Computed values

CaSn3 in Pm-3m, No. 221, r2SCAN-optimized geometry by r2SCAN+SOC + Boltzmann transport with a constant mean free path (remark: the same calculation in r2SCAN missed its lab check; the lattice has imaginary phonons at 295 K in one or more functionals) -> ordinary weak-field Hall coefficient at 295 K (negative if electron-like) 3.62 ×10⁻¹⁰ m³/C
amorphous InGaZnO4 (a-InGaZnO4), Ga atom (bonded to 4 O; 3.90 Å from the defect) at interstitial H (charge -1; as H on metal; nearest metals In at 1.9 Å, In at 2.0 Å, Zn at 3.3 Å, Zn at 3.3 Å and Ga at 3.3 Å) by r2SCAN meta-GGA (remark: not checked against measurements; a learned potential made the glass; usually not the lowest form at this charge; without the cell's charged background, about 0.2 eV higher per unit of positive charge; with the core hole its sign may differ) -> initial-state Ga 1s binding-energy shift (relative to its element's mean in the defect-free film) 0.10 eV, initial-state Ga 1s binding-energy shift (relative to the same atom without the defect) 0.08 eV
gas-phase reaction PdCl2(tmeda) → PdCl(tmeda) + Cl, tmeda: tetramethylethylenediamine by ωB97M(2)//PBE0-D3(BJ) (remark: not checked against measurements) -> bond dissociation enthalpy at 298 K 338.9 kJ/mol
conversion of Ta(NH3)Cl5* to Ta(HCl)(NH2)Cl4* on N-terminated ε-TaN(10-11) by harmonic transition-state theory on optB88-vdW//rev-vdW-DF2 (remark: the same calculation in rev-vdW-DF2 missed its lab check on barriers; only an estimate, as no saddle converged) -> log10 of the forward rate constant in s⁻¹ (200 °C) -15.1, log10 of the forward rate constant in s⁻¹ (300 °C) -9.7, log10 of the forward rate constant in s⁻¹ (400 °C) -5.9, log10 of the backward rate constant in s⁻¹ (300 °C) 13.1
bare W(110) vs. amorphous Si3N4 (4.3 nm⁻² NH2, 4.3 nm⁻² NH), initial uptake of MoCl5 after the inhibitor 1,2,4-triazole (100 Pa; a full layer wherever it stays), precursor gas at 10 Pa by transition-state theory on optB88-vdW//r2SCAN+rVV10 (no better than guessing on published processes) (remark: r2SCAN+rVV10 missed its lab check on sticking probabilities; first steps on ideal surfaces, not a film's selectivity; one patch of a glass that a learned potential made; the limits are for a further step that takes 1 s or no time; the slab has a lower form; this approach missed its lab check on selectivity; uptake on Si3N4 may be too high; uptake on W(110) may be too high) -> lower limit of log10 of the uptake rate on W(110) over that on Si3N4 (400 °C) 12.6, lower limit of log10 of the uptake rate on W(110) over that on Si3N4 (550 °C) 11.3, upper limit of log10 of the uptake rate on W(110) over that on Si3N4 (400 °C) 16.7, upper limit of log10 of the uptake rate on W(110) over that on Si3N4 (550 °C) 14.7
gallium and tantalum co-doped tetragonal-phase ZrO2 (P42/nmc), at 3.12% and 3.12% of cation sites, respectively, cell and ions relaxed to zero stress, single Zr30GaTaO64 SQS cell by DFT (PBEsol) (remark: the same calculation in r2SCAN+rVV10 missed its lab check) -> energy relative to the polar Pca21 phase 12.8 meV per formula unit
pristine NiAl (110) facet, C atom (bonded to 2 H, N and C; one of 2 alike) of intact adsorbed HNEt2, coverage 1.08 × 10¹⁴ cm⁻² by r2SCAN ΔSCF on r2SCAN+rVV10 geometries (remark: not checked against measurements) -> initial-state part of the C 1s shift (relative to C bonded to 2 H, N and C in gaseous HNEt2, after adding the adsorbate-free surface's work function) 1.69 eV
WO2F2 in Cmcm, No. 63 by rev-vdW-DF2 (remark: has imaginary modes) -> highest phonon frequency, without LO-TO splitting 1101 cm-1, zero-point energy 0.068 eV/atom, vibrational entropy at 298 K per mole of formula units 112.1 J/(mol K)
transition state of the gas-phase reaction Si(CH3)2(N(CH3)2)2 + HOSiH2OSiH2OH → Si(CH3)2(N(CH3)2)(OSiH2OSiH2OH) + HN(CH3)2, singlet path; path: proton relay through the neighboring OH; second reactant: a molecular model of a pair of neighbouring silanols; surface modeled: silica by ωB97X-D3(BJ) -> Si-O distance (forming bond) 2.04 Å, Si-O Mayer bond order (forming bond) 0.54, H-N distance (forming bond) 1.17 Å, H-N Mayer bond order (forming bond) 0.61, H-O distance (forming bond) 1.64 Å, H-O Mayer bond order (forming bond) 0.19
polar Pca2₁ phase of Hf0.5Zr0.5O2 with 6.25 cat.% La and compensating vacancies on 1.56% of O sites, epitaxially strained to the (001) plane of the polar phase at -3% biaxial strain, in its own lowest-energy orientation, single Hf15Zr15La2O63 SQS by DFT-LDA (remark: not checked against measurements) -> shortest edge of the pseudocubic cell 4.872 Å, middle edge of the pseudocubic cell 5.068 Å, longest edge of the pseudocubic cell 5.287 Å
adsorbate-free Ge(001)-(2×1) strained biaxially by −3.0% in the surface plane, reaction SiH2Cl2(g) → SiH2Cl* + Cl* (dissociative adsorption; the two halves go to facing atoms of two dimer rows) at whichever two nearby dimer atoms give the lowest path (bare Ge and bare Ge), periodic surface cell, 2.41 nm² by rev-vdW-DF2//r2SCAN+rVV10 (remark: not checked against measurements) -> adsorption energy before reaction (negative if bound) -0.37 eV, reaction energy (from the separated reactants to the product) -0.92 eV
bare Mo(110), trimethylindium adsorbed, 1.12 nm² cell by r2SCAN+rVV10 -> change in the cell's dipole moment on adsorption (positive if its positive end points outward) 0.66 e Å, change in work function on adsorption -1.08 eV, zero-point correction to the adsorption energy -0.01 eV, harmonic entropy of adsorption (250 °C, 1 bar) -181 J/(mol K)
rutile SnO2 in P4_2/mnm, No. 136, tin vacancy, charge -1, spin 1/2, about C1 symmetry, nucleus: O with 1 O at 1.31 Å and 2 Sn at 2.25 to 2.26 Å, 1.31 Å from the atom with the most spin by HSE06 hybrid DFT (remark: the state is in doubt) -> principal ¹⁷O hyperfine value (smallest in size) 19.1 MHz, principal ¹⁷O hyperfine value (middle in size) 24.7 MHz, principal ¹⁷O hyperfine value (largest in size) -163 MHz, core-polarization part of the isotropic ¹⁷O hyperfine coupling 50.8 MHz
Ni3Si in Pm-3m, N trapped at a vacancy of Si, N next to 1 Si and 4 Ni by r2SCAN meta-GGA -> vibrational energy ħω of N in the fixed host (lowest of three modes) 55 meV, vibrational energy ħω of N in the fixed host (middle of three modes) 80 meV, vibrational energy ħω of N in the fixed host (highest of three modes) 80 meV
bare Cu(111) surface, reaction RuO4 → RuO3* + O* at a full inhibitor layer of butanethiol (bound by BuSH → C4H9S* + ½ H2; 6.1 per nm²), surface cell area 1.48 nm², p = 10 Pa by transition-state theory on r2SCAN+rVV10 (remark: not checked against measurements; from a constrained structure, not a true saddle; includes a rearrangement of the surface; the adsorbed precursor is ionized, so this holds only at about one per cell; the inhibitors move aside, over an unknown barrier; the top may be a constrained point on the way into the layer; with estimated vibrations) -> log10 of the net rate per site in s⁻¹, ignoring competing reactions (150 °C) -2.8, log10 of the net rate per site in s⁻¹, ignoring competing reactions (250 °C) -2.1, log10 of the net rate per site in s⁻¹, ignoring competing reactions (350 °C) -1.5
α-GeSe in Pnma, No. 62, nickel in an interstitial position by HSE06 hybrid DFT (remark: a lower state may be missing; a further charge may be stable; a charge may not be stable; this method missed its lab check) -> highest stable charge 2 e
cobalt-doped Hf0.5Zr0.5O2, monoclinic P21/c polymorph, 9.38% cation-site substitution, 4.69% of O sites vacant as compensation, cell and ions relaxed to zero stress, single Zr15Hf14Co3O61 SQS cell by r2SCAN+rVV10 (remark: not checked against measurements) -> energy relative to the polar Pca21 phase -34.8 meV per formula unit
(110)-oriented silicon with hydrogen surface termination outside the reaction site, band of the Si-H stretch of SiH bonded to two Cl and Si (one mode per cell) at the reacting site after the step SiH2Cl2(g) → SiHCl2* + H* (at two bonded surface atoms (bare Si and bare Si)), supercell cross-section 1.3 nm² by DFT (PBEsol) (remark: the product may have lower forms) -> mean length of the stretching bonds 1.492 Å
amorphous Al2O3 with 7.2 OH per nm², MoO2Cl2 adsorbed on a full inhibitor layer of methanethiol (bound by MeSH + OH* → CH3S* + H2O; 4.5 per nm²), less one molecule per cell,, 1.11 nm² cell by optB88-vdW//r2SCAN+rVV10 (remark: not checked against measurements; includes a rearrangement of the surface; one patch of a glass that a learned potential made; the slab has a lower form) -> molecular adsorption energy (negative if bound) -1.37 eV
anatase-phase TiO2 with 1 Ti replaced by Al and 1 O replaced by Cl in a cell of 8 formula units, minimum-energy configuration among those examined, symmetry P1, at zero applied stress by r2SCAN+rVV10 (remark: not checked against measurements) -> effective coordination number of Al 5.2, largest displacement of Al from its ideal site 0.20 Å, largest displacement of O from its ideal site 0.27 Å, largest displacement of Cl from its ideal site 0.62 Å
alpha-quartz GeO2 in P3_121, No. 152, ruthenium in an interstitial position, using elemental reference phases for the atomic chemical potentials by HSE06 hybrid DFT (remark: a lower state may be missing; a hybrid suits this metal reservoir poorly; not checked against measurements) -> formation energy with Fermi level at valence band top (charge 0) 4.47 eV
NH3/t-MoSi2(112), Si-terminated surface, cell cross-section 1.24 nm^2 by r2SCAN+rVV10//rev-vdW-DF2 (remark: not checked against measurements) -> mean adsorption energy per adsorbate (negative if bound) (0.8 per nm²) -1.09 eV, mean adsorption energy per adsorbate (negative if bound) (3.2 per nm²) -0.72 eV, mean adsorption energy per adsorbate (negative if bound) (4.8 per nm²) -0.56 eV
Cu2O(100) with 5.6 bridging OH per nm² (a model of copper's native oxide), carrying the product of O-H* + Ru(PhEt)(Et-chd) → O-Ru(PhEt)(Et-chd·H)*, reaction Ru(PhEt)(Et-chd·H)* + H2 → RuH(PhEt)(Et-chd·H)* + H* (with that H on an atom that held the fragment), surface cell area 1.43 nm², p = 10 Pa by transition-state theory on optB88-vdW//r2SCAN+rVV10 (remark: not checked against measurements; a by-product's leaving isn't counted; a lower path may exist; a product has no bond to the surface, and might desorb; other bonds change too; with estimated vibrations) -> log10 of the net rate per site in s⁻¹, ignoring competing reactions (150 °C) -9.0, log10 of the net rate per site in s⁻¹, ignoring competing reactions (250 °C) -6.5, log10 of the net rate per site in s⁻¹, ignoring competing reactions (350 °C) -4.8, log10 of the net rate per site in s⁻¹, ignoring competing reactions (450 °C) -4.4
gaseous GeH(NH2)2⁺, singlet, cation of: diamidohydridogermanium by ωB97X-D3(BJ) -> zero-point energy 1.654 eV, lowest harmonic wavenumber 222 cm-1, highest harmonic wavenumber 3700 cm-1